Task: estimate the the study of a defect (r²SCAN, against HSE06's band edges) result for a substitutional vanadium impurity at the scandium site in YSc$_3$O$_6$ [P2$_1$/m].
Answer: defect formation energy for a midgap Fermi level, minimized over the allowed atomic chemical potentials -0.11 eV

Q: What does the study of a defect (r²SCAN, against HSE06's band edges) give for a substitutional phosphorus impurity at the sulfur site ($\mathrm{P_{S}}$) in MgZnSeS [P3m1]?
A: The defect formation energy for a midgap Fermi level, minimized over the allowed atomic chemical potentials is 1.28 eV.

Task: estimate the the study of a defect (r²SCAN, against HSE06's band edges, with one trapped carrier's self-interaction removed) result for a gold interstitial defect ($\mathrm{Au_{i}}$) in magnesium boron nitride (Mg$_3$BN$_3$) [P4/mmm].
Answer: defect formation energy for a midgap Fermi level, minimized over the allowed atomic chemical potentials 5.52 eV and interstitial E$_f$ at E$_F$ = E$_g$/2 (elemental chemical potential) 5.15 eV

Task: estimate the the study of a defect (r²SCAN, against HSE06's band edges) result for a substitutional phosphorus impurity at the sulfur site ($\mathrm{P_{S}}$) in CuGaSeS [I2$_1$2$_1$2$_1$].
Answer: defect formation energy for a midgap Fermi level, minimized over the allowed atomic chemical potentials 0.42 eV

Q: What does the study of a defect (r²SCAN, against HSE06's band edges) give for interstitial H in Gd2S3-type Y2O3 [Pnma]?
A: The defect formation energy for a midgap Fermi level, minimized over the allowed atomic chemical potentials is 0.40 eV.

Q: What does the study of a defect (r²SCAN+rVV10, against HSE06's band edges) give for a selenium interstitial defect ($\mathrm{Se_{i}}$) in ordered In$_{0.75}$Ga$_{0.25}$Sb [I$\bar{4}$2m]?
A: The defect formation energy for a midgap Fermi level, minimized over the allowed atomic chemical potentials is 2.05 eV and the interstitial E$_f$ at E$_F$ = E$_g$/2 (elemental chemical potential) is 1.11 eV.

Task: estimate the the study of a defect (r²SCAN, against HSE06's band edges) result for an oxygen interstitial ($\mathrm{O_{i}}$) in tin tungstate (SnWO$_4$) [Pnna].
Answer: defect formation energy for a midgap Fermi level, minimized over the allowed atomic chemical potentials 2.34 eV and interstitial E$_f$ at E$_F$ = E$_g$/2 (elemental chemical potential) -0.46 eV

Q: What does the study of a defect (r²SCAN, against HSE06's band edges) give for a substitutional vanadium impurity at the indium site in In$_6$MoO$_{12}$ [R$\bar{3}$]?
A: The defect formation energy for a midgap Fermi level, minimized over the allowed atomic chemical potentials is -1.25 eV.

Q: What does the study of a defect (r²SCAN+rVV10, against HSE06's band edges) give for a substitutional thallium impurity at the aluminum site ($\mathrm{Tl_{Al}}$) in ordered AlSb$_{0.5}$As$_{0.5}$ [I$\bar{4}$2d]?
A: The defect formation energy for a midgap Fermi level, minimized over the allowed atomic chemical potentials is 0.74 eV.

Q: What does the study of a defect (r²SCAN, against HSE06's band edges) give for a C_i center in Cu2HgSnTe4 [I-42m, No. 121]?
A: The defect formation energy for a midgap Fermi level, minimized over the allowed atomic chemical potentials is 4.54 eV and the interstitial E$_f$ at E$_F$ = E$_g$/2 (elemental chemical potential) is 4.54 eV.

Q: What does the study of a defect (r²SCAN, against HSE06's band edges) give for a zinc interstitial defect ($\mathrm{Zn_{i}}$) in CaMgTi$_2$O$_6$ [R3]?
A: The defect formation energy for a midgap Fermi level, minimized over the allowed atomic chemical potentials is 0.17 eV and the interstitial E$_f$ at E$_F$ = E$_g$/2 (elemental chemical potential) is 0.17 eV.

Q: What does the study of a defect (r²SCAN, against HSE06's band edges) give for interstitial Mg in CuInSnSe4 [I-4]?
A: The defect formation energy for a midgap Fermi level, minimized over the allowed atomic chemical potentials is 0.76 eV and the interstitial E$_f$ at E$_F$ = E$_g$/2 (elemental chemical potential) is -1.81 eV.

Q: What does the study of a defect (r²SCAN, against HSE06's band edges) give for a substitutional palladium impurity at the silicon site ($\mathrm{Pd_{Si}}$) in Mg$_2$Si$_2$As$_3$P [C2]?
A: The defect formation energy for a midgap Fermi level, minimized over the allowed atomic chemical potentials is 2.58 eV and the defect formation energy at mid-gap on the lowest-energy site under the most favorable growth conditions is 2.58 eV.

Q: What does the study of a defect (r²SCAN, against HSE06's band edges) give for a fluorine interstitial defect ($\mathrm{F_{i}}$) in copper(I) tetracyanoborate (CuBC$_4$N$_4$) [P$\bar{4}$3m]?
A: The defect formation energy for a midgap Fermi level, minimized over the allowed atomic chemical potentials is 1.62 eV and the interstitial E$_f$ at E$_F$ = E$_g$/2 (elemental chemical potential) is -1.45 eV.

Q: What does the study of a defect (r²SCAN, against HSE06's band edges, with one trapped carrier's self-interaction removed) give for a substitutional sodium impurity at the calcium site ($\mathrm{Na_{Ca}}$) in Ca$_2$Ge$_7$O$_{16}$ [P$\bar{4}$b2]?
A: The defect formation energy for a midgap Fermi level, minimized over the allowed atomic chemical potentials is 0.81 eV.

Q: What does the study of a defect (r²SCAN+rVV10, against HSE06's band edges, with one trapped carrier's self-interaction removed) give for a substitutional thallium impurity at the cadmium site ($\mathrm{Tl_{Cd}}$) in Cd$_3$BeSe$_4$ [P$\bar{4}$3m]?
A: The defect formation energy for a midgap Fermi level, minimized over the allowed atomic chemical potentials is 0.36 eV.

Task: estimate the the study of a defect (r²SCAN+rVV10, against HSE06's band edges) result for a lithium interstitial defect ($\mathrm{Li_{i}}$) in CuGa$_3$As$_2$Te$_2$ [P$\bar{4}$m2].
Answer: defect formation energy for a midgap Fermi level, minimized over the allowed atomic chemical potentials 0.89 eV and interstitial E$_f$ at E$_F$ = E$_g$/2 (elemental chemical potential) -0.69 eV

Task: estimate the the study of a defect (r²SCAN, against HSE06's band edges) result for a substitutional antimony impurity at the germanium site ($\mathrm{Sb_{Ge}}$) in Cd$_2$Ge$_2$AsP$_3$ [C2].
Answer: defect formation energy for a midgap Fermi level, minimized over the allowed atomic chemical potentials 0.97 eV and defect formation energy at mid-gap on the lowest-energy site under the most favorable growth conditions 0.97 eV

Task: estimate the the study of a defect (r²SCAN+rVV10, against HSE06's band edges) result for a lithium interstitial defect ($\mathrm{Li_{i}}$) in CsBiHgSe$_3$ [Cmcm].
Answer: defect formation energy for a midgap Fermi level, minimized over the allowed atomic chemical potentials 0.35 eV and interstitial E$_f$ at E$_F$ = E$_g$/2 (elemental chemical potential) -1.57 eV

Task: estimate the the study of a defect (r²SCAN, against HSE06's band edges) result for an iron interstitial defect ($\mathrm{Fe_{i}}$) in tin disulfide (SnS$_2$) [Fd$\bar{3}$m].
Answer: defect formation energy for a midgap Fermi level, minimized over the allowed atomic chemical potentials -0.25 eV and interstitial E$_f$ at E$_F$ = E$_g$/2 (elemental chemical potential) -0.93 eV

Task: estimate the the study of a defect (r²SCAN, against HSE06's band edges) result for a substitutional zinc impurity at the gallium site ($\mathrm{Zn_{Ga}}$) in ordered In$_{0.25}$Ga$_{0.75}$N [Cm].
Answer: defect formation energy for a midgap Fermi level, minimized over the allowed atomic chemical potentials 0.85 eV

Task: estimate the the study of a defect (r²SCAN, against HSE06's band edges) result for a substitutional zinc impurity at the gallium site ($\mathrm{Zn_{Ga}}$) in CsGaH$_3$ [C2/m].
Answer: defect formation energy for a midgap Fermi level, minimized over the allowed atomic chemical potentials 0.85 eV

Task: estimate the the study of a defect (r²SCAN, against HSE06's band edges) result for a nitrogen interstitial defect ($\mathrm{N_{i}}$) in stannite-type Cu$_2$HgSnSe$_4$.
Answer: defect formation energy for a midgap Fermi level, minimized over the allowed atomic chemical potentials 3.82 eV and interstitial E$_f$ at E$_F$ = E$_g$/2 (elemental chemical potential) 2.79 eV

Task: estimate the the study of a defect (r²SCAN, against HSE06's band edges) result for a lithium interstitial defect ($\mathrm{Li_{i}}$) in MgTa$_2$N$_3$ [P6$_3$/mcm].
Answer: defect formation energy for a midgap Fermi level, minimized over the allowed atomic chemical potentials 4.62 eV and interstitial E$_f$ at E$_F$ = E$_g$/2 (elemental chemical potential) 4.55 eV